Crystal	Symmetry	System	Functional	Remark	Result
CoCp2 adsorbed on α-cristobalite SiO2(101) with 4.9 F per nm²	-	molecularly adsorbed at 0.61 per nm²	rev-vdW-DF2//r2SCAN+rVV10	not checked against measurements	adsorption energy, defined as E(adsorbate/surface) − E(surface) − E(free adsorbate) -0.37 eV
monoclinic HfO2	P21/c	Lu on Hf's site next to W on Hf's site, charge 0, spin 1/2, about C1 symmetry, nucleus: O with 1 W at 1.92 Å, 1 Hf at 2.10 Å and 1 Lu at 2.32 Å, 1.92 Å from the atom with the most spin	r2SCAN on HSE06 geometries	in a test radical the isotropic part was over 25% off the all-electron value	¹⁷O isotropic hyperfine coupling constant -2.85 MHz; anisotropic ¹⁷O hyperfine coupling constant b (A∥ = a + 2b) -6.67 MHz
4H-silicon carbide	P6<sub>3</sub>mc, no. 186	pair made of a S substitutional on C and an O substitutional on C, 4H polytype, charge +1, spin 1/2, on the hexagonal site of C and the hexagonal site of C, about C1 symmetry, nucleus: Si with 1 O at 1.77 Å and 3 C at 1.84 to 1.88 Å, 3.22 Å from the atom with the most spin	PBEsol on HSE06 geometries	probably depends on the cell's size; sensitive to the k-mesh	integrated spin magnetization in the atom's Voronoi volume 0.011 electrons
glassy SiO_x at x = 1.75 (Si<sub>40</sub>O<sub>70</sub> structural model)	-	one triplet O2 molecule, lowest-energy interstitial site of one cell, centre 3.11 Å from the nearest pristine host atom, shortest nonbonded contact O···O 3.08 Å, static configuration	r2SCAN+rVV10	the glass is a bond-switching model; the search can miss sites where the gas takes an electron or reacts	molecular Bader charge -0.02 e; spin moment on the molecule normalized to the free-molecule value 0.99; bond length of the molecule 1.225 Å; max. glass-atom displacement 0.05 Å; E<sub>strain</sub> (glass) 0.00 eV
ZnInGaO<sub>4</sub> (indium gallium zinc oxide)	R3m, no. 160	Fe substitutional on Zn, ordered structure, charge state +1, 5 unpaired electrons, free-carrier scattering neglected, defect concentration 1 × 10²⁰ cm⁻³	r2SCAN + T-matrix and Boltzmann transport	this method missed its lab check on dopants that give free carriers; the defect's scattering is probably a little low; leaves out scattering by the defect's spin or reorientation; the real, disordered material conducts heat much less well	mean phonon-defect scattering rate at 0.5 THz (force-constant perturbation only) 0.0023 ns⁻¹; mean phonon-defect scattering rate at 1 THz (force-constant perturbation only) 0.047 ns⁻¹; mean phonon-defect scattering rate at 1.5 THz (force-constant perturbation only) 0.39 ns⁻¹; mean phonon-defect scattering rate at 2 THz (force-constant perturbation only) 1.3 ns⁻¹
H interstitial defect near the Si<sub>3</sub>N<sub>4</sub>–GaN(1-100) interface	-	distance to interface 2 = 4.6 Å, in a-Si<sub>3</sub>N<sub>4</sub>, CN(N) = 1 at q = +1, CN(Si) = 1 at q = -1	TASK	one site in one model; a metastable level in HSE06; the same calculation in HSE06 missed its lab check	(0/-1) charge transition level above the VBM of GaN 1.06 eV
CCO* → C2* + O* on Rh(111) already carrying 3.0 × 10¹⁴ CHC/cm²	-	surface cell area 1.01 nm²	harmonic transition-state theory on optB88-vdW//rev-vdW-DF2	the same calculation in rev-vdW-DF2 missed its lab check on clean surfaces' barriers	log10(k<sub>1</sub>/s⁻¹), forward step, T = 200 °C -16.7; log10(k<sub>1</sub>/s⁻¹), forward step, T = 300 °C -11.6; log10(k<sub>1</sub>/s⁻¹), forward step, T = 400 °C -8.0; log10 of the reverse rate constant in s⁻¹ at 300 °C, per site at unit coverages -0.3
Si–Si bond cleavage in the SiGe cluster model Si(OH)<sub>3</sub>-Si(GeH<sub>3</sub>)<sub>3</sub> by F⁻ in aqueous solution	-	3 additional explicit water molecules, 1 M etchant, associative mechanism	PBE0-D3(BJ)/SMD//B3LYP-D4	this method missed its lab check	ΔG<sub>RC</sub> relative to isolated reactants (T = 25 °C) 11.0 kJ/mol; Gibbs free energy of the first transition state (Si-F bond formation) relative to the separated reactants at 25 °C 46.5 kJ/mol; relative free energy ΔG of the adduct IM1 at 25 °C (separated reactants taken as zero) 28.5 kJ/mol; Gibbs free energy of TS2 (Si–Si bond cleavage) relative to the separated reactants at 25 °C 36.4 kJ/mol; G<sub>rel</sub> of intermediate 2 after bond scission and attachment of a new group to the center (25 °C, reference: separated reactants) -1.0 kJ/mol; free energy of the third activated complex (H transfer) relative to the sum of the individual reactant free energies at 25 °C 12.0 kJ/mol
a-In-Zn-O (cation ratio In:Zn = 5:1)	-	O atom (bonded to 4 In; 3.75 Å from the defect) at interstitial H (charge +1; as a hydroxyl; nearest metals In at 2.4 Å, In at 2.6 Å, Zn at 2.8 Å, In at 2.8 Å and In at 2.8 Å)	DFT-r2SCAN	such values missed their lab check; a learned potential made the glass; the sign means little, as η is near 1	¹⁷O quadrupole coupling constant (C_Q) 1.89 MHz; quadrupolar asymmetry parameter η<sub>Q</sub> 0.97
Ge(100)-(2×1) with 0.5 ML OH and 0.5 ML H, one of each per dimer, every OH on the same side of the dimer row	-	reaction O-H* + AlMe3 → O-AlMe2* + CH4 (first ligand exchange), 1.28 nm² surface cell	HSE06-D3(BJ)//r2SCAN+rVV10	not checked against measurements	adsorption energy before reaction (negative if bound) -1.50 eV; E<sub>rxn</sub> (separated products vs. separated reactants) -2.44 eV; E(separated products, best site found) − E(separated reactants) -2.54 eV; E<sub>rxn</sub> with the gaseous product still adsorbed, relative to the separated reactants -2.65 eV; energy required to desorb the gaseous product 0.21 eV
reaction Si2Cl6* → 2 SiCl3* on Ni-terminated δ-Ni2Si(100) (axes b < a < c) precovered with 1.9 CH2CHCH2 per nm²	-	surface cell area 1.05 nm²	rev-vdW-DF2	the barrier may be too high, as the path starts above the reactants' lowest state; the layer rearranges into a higher form than its reference, and a lower one may exist	breaking Si–Si bond length in the transition state 3.46 Å; magnitude of the TS imaginary frequency with the slab atoms held fixed 24 1/cm; net Bader charge on the adsorbate in the activated complex -1.14 e; ZPVE correction to the forward barrier height -0.08 eV
ordered In<sub>0.25</sub>Al<sub>0.75</sub>P	P-43m, no. 215	interstitial Ar atom, alloy with ordered site occupancies	r2SCAN with HSE06 band edges	the carriers may be the host's own; a lower state may be missing	0–0 transition energy for electron capture starting from charge state +2 1.41 eV; E<sub>rel</sub> (e⁻ capture at q = +2) 0.91 eV; mean phonon energy of the q → q − 1 electron-capture transition with q = +2 21 meV; lower limit of the Huang-Rhys parameter for electron capture at q = +2 42.7; classical barrier for nonradiative electron capture in the +2 charge state 0.07 eV
Al4Sb3As	P-43m	Gd on Al's site, an ordered alloy, in the growth that favours it most, with chemical potentials relative to the elements of -2.43 eV for Gd and 0 eV for Al	r2SCAN+rVV10 with HSE06 band edges	the defect may not keep this charge in a larger cell; the guest's 4f shell is frozen; not checked against measurements	defect formation energy ΔH<sub>D</sub>,q (q = +2, E<sub>F</sub> = E<sub>V</sub>) 3.01 eV; defect formation energy ΔH<sub>D</sub>,q (q = -1, E<sub>F</sub> = E<sub>V</sub>) 4.09 eV
Fe (iron)	Im-3m, no. 229	diffusion of interstitial Cl, ferromagnetically ordered	r2SCAN on rescaled RPBE geometries	not checked against measurements; the small cell strains the interstitial, raising its energy; the small cell strains the saddle, raising its energy; this functional tends to overestimate metals' moments	3D migration energy barrier E<sub>m</sub> without zero-point correction 0.41 eV; migration energy E<sub>m</sub> for three-dimensional diffusion including RPBE ZPE 0.40 eV
Al<sub>2</sub>O<sub>3</sub>/4H-SiC(0001) interface	-	O atom (bonded to 3 Al at 1.74 to 1.92 Å; 2.2 Å from the defect's centre; 5.0 Å into the amorphous Al2O3 from the interface at the Si face (0001) of 4H-SiC) at an O vacancy (charge +2; 5.3 Å into the amorphous Al2O3 from the interface at the C face (000-1) of 4H-SiC) in a stack	r2SCAN ΔSCF on HSE06 geometries	atoms' shifts narrowly missed their lab check; one small model of the interface; includes a wider rearrangement of the stack; not converged with the cell's size	O 1s core-level shift with respect to the mean binding energy in the interior of a-Al<sub>2</sub>O<sub>3</sub> without the defect 0.99 eV
HfZrO4	Cmmm	Cu on Zr's site	DFT-HSE06	a charge may not be stable; the carriers may be the host's own; this method missed its lab check	upper limit of the stable charge-state range 3 e